| compound | symmetry | case | method | remark | result |
|---|---|---|---|---|---|
| SmHfF7 | P21 | temperature: 300 | Boltzmann equation in r²SCAN+rVV10 | - | average lattice thermal conductivity at 300 K from the Boltzmann transport equation with r2SCAN 1.07 W/mK; r2SCAN BTE phonon thermal conductivity κ_ph in the direction of poorest heat conduction at 300 K 1.01 W/mK; ratio of largest to smallest principal lattice thermal conductivity at 300 K from the phonon Boltzmann equation at the r²SCAN level 1.10; mean relative spectral width of the phonon modes at 300 K from Boltzmann transport theory at the r²SCAN level 6.10 %; proportion of κ_L due to wave-like phonon tunnelling at 300 K (Boltzmann equation, r2SCAN) 45.00 % |
| Zr8Co2N | C2/m | temperature: 300 | Boltzmann equation in r²SCAN | without scattering by electrons; metallic, and in good metals electrons carry most of the heat; the lattice part leaves out scattering by electrons, so may be too high | average lattice thermal conductivity at 300 K from the Boltzmann transport equation with r2SCAN 5.73 W/mK; r2SCAN BTE phonon thermal conductivity κ_ph in the direction of poorest heat conduction at 300 K 4.08 W/mK; ratio of largest to smallest principal lattice thermal conductivity at 300 K from the phonon Boltzmann equation at the r²SCAN level 1.94 |
| MoSi2-type OsAl2 | - | temperature: 300 | Boltzmann equation in r²SCAN | - | average lattice thermal conductivity at 300 K from the Boltzmann transport equation with r2SCAN 23.15 W/mK; r2SCAN BTE phonon thermal conductivity κ_ph in the direction of poorest heat conduction at 300 K 22.76 W/mK; ratio of largest to smallest principal lattice thermal conductivity at 300 K from the phonon Boltzmann equation at the r²SCAN level 1.03; mean relative spectral width of the phonon modes at 300 K from Boltzmann transport theory at the r²SCAN level 0.80 %; proportion of κ_L due to wave-like phonon tunnelling at 300 K (Boltzmann equation, r2SCAN) 0.00 % |
| antiperovskite Ti3InC | - | temperature: 300 | Boltzmann equation in r²SCAN | without scattering by electrons; metallic, and in good metals electrons carry most of the heat; the lattice part leaves out scattering by electrons, so may be too high | average lattice thermal conductivity at 300 K from the Boltzmann transport equation with r2SCAN 16.55 W/mK; r2SCAN BTE phonon thermal conductivity κ_ph in the direction of poorest heat conduction at 300 K 16.55 W/mK; ratio of largest to smallest principal lattice thermal conductivity at 300 K from the phonon Boltzmann equation at the r²SCAN level 1.00 |